At the transition-state theory on HSE06-D3(BJ)//r2SCAN+rVV10 level, the reaction MoCl5 → MoCl4* + Cl* at a full inhibitor layer of acetic acid (bound by AcOH + OH* → C2H3O2* + H2O; 3.9 per nm²), less one molecule per cell, on a-Ta2O5 with an OH site density of 4.7 sites/nm² (1.27 nm² cell, gas at 10 Pa) (remark: not checked against measurements; one patch of a glass that a learned potential made; the slab has a lower form; with estimated vibrations) shows a log10 of the rate constant of the reaction from the adsorbed state in s⁻¹ (400 °C) of 6.3. According to DFT-LDA, an antiparallel bilayer of CdI2-type ZnCl2 on H-MoTe2 midway between AbA BaC and AbA CbA stacking (sites lettered from the bottom, anions in capitals, strained to a common lattice) (remark: not checked against measurements) has an energy relative to AbA BaC stacking of 15.05 meV per unit cell, an interlayer spacing between the facing atomic planes of 3.409 Å and an electrostatic potential step (vacuum above minus below) of 128.1 mV. According to scalar-relativistic CCSD(T), a single gas-phase pair of neutral Fe and In atoms (lowest electronic state found, classical scattering by the repulsive part of the potential, by centre-of-mass energy) (remark: not checked against measurements; less sure, as one determinant describes the pair poorly) has a momentum-transfer cross section (at 100 eV) of 4.44 Å² and a momentum-transfer cross section (at 300 eV) of 2.71 Å². According to rev-vdW-DF2, the band of the O-H stretch of weakly hydrogen-bonded OH bonded to Ga (2 modes per cell) on Ga2O3(010) (β phase, hydroxylated, terminal OH 5.8/nm², bridging OH 5.8/nm²) (1.4 nm² cell) (remark: not checked against measurements) has an infrared intensity (per cell, field normal to the surface) of 10 km/mol. At the transition-state theory on optB88-vdW//r2SCAN+rVV10 level, the reaction Si-H* + SiHCl3 → Si-Cl* + SiH2Cl2 on Si(100)-(2×1):H with one H per dimer atom (1.18 nm² cell, gas at 10 Pa) (remark: r2SCAN+rVV10 missed its lab check on sticking probabilities) shows a Arrhenius activation energy of the reaction from the adsorbed state (250 °C) of 1.48 eV, a log10 of the rate constant of the reaction from the adsorbed state in s⁻¹ (250 °C) of -1.8, a log10 of the reverse rate constant in s⁻¹ (250 °C) of -1.6 and a log10 of the reaction probability per collision (250 °C) of -14.8. At the r2SCAN ΔSCF on r2SCAN+rVV10 geometries level, an O atom (bonded to N) of intact adsorbed NO on Ir(111), with a quarter layer of O in fcc hollows (2×2) (coverage 0.98 per nm²) (remark: not checked against measurements) shows a core-level O 1s binding-energy shift (relative to O bonded to 2 H in gaseous H2O, after adding the adsorbate-free surface's work function) of -1.42 eV, an initial-state part of the O 1s shift (relative to O bonded to 2 H in gaseous H2O, after adding the adsorbate-free surface's work function) of 4.62 eV and a final-state (screening) part of the O 1s shift (relative to O bonded to 2 H in gaseous H2O, after adding the adsorbate-free surface's work function) of -6.04 eV. According to PBE0-D3(BJ), the gas-phase reaction Re(CO)5 → Re(CO)4 + CO (remark: not checked against measurements) has a bond dissociation enthalpy at 298 K of 219.8 kJ/mol and a reaction entropy at 298 K and 1 bar of 162 J/(mol K). At the ωB97M-V with measured sublimation enthalpies and rev-vdW-DF2's formation energy of the solid level, the reaction 19/3 AlI3(g) + 5 NiCl2(g) → Ni5Al3(s) + 10/3 AlCl3(g) + 19/2 I2(g) (remark: this method missed its lab check) shows a reaction enthalpy at 298 K of -1.78 eV. At the r2SCAN+rVV10 level, polar orthorhombic (Pca21) HfO2 with La on 6.25% of the cation sites, Al on 6.25% of the cation sites and compensating vacancies on 3.12% of the O sites (stress-free, one quasi-random Hf28La2Al2O62 cell, uniform polarization reversal with the polar and spacer layers swapping roles) (remark: the polar phase is strongly distorted; includes an atom's hop to another site) shows a volume per cation site (at the transition state) of 33.45 Å³ and a theoretical band gap (at the transition state) of 4.68 eV. According to B2GP-PLYP-D3(BJ)//ωB97X-D3(BJ), the gas-phase dissociative ionization e⁻ + IrO2Cl2 → IrOCl2 + O⁺ + 2 e⁻ (remark: not checked against measurements; spin-contaminated) has a thermochemical threshold energy at 0 K of 16.72 eV. According to r2SCAN meta-GGA, low-density a-InGaZnO4 (5.53 g/cm³) with interstitial H (168-atom sample no. 8) (remark: a learned potential made the glass; not checked against measurements; the RPA puts such levels lower in energy) has a transition level below conduction band (+1/-1, between each charge's most stable site, counting only the hydride at -1) of -0.89 eV and a transition level below conduction band (+1/-1, between each charge's most stable site) of -0.55 eV. According to ωB97M(2) with measured sublimation enthalpies, the reaction RuCl4(g) + 4/3 SiH3CH3(g) → Ru(s) + 4/3 SiCl3CH3(g) + 2 H2(g) (remark: the same calculation in ωB97M-V missed its lab check) has a reaction enthalpy at 298 K of -6.11 eV.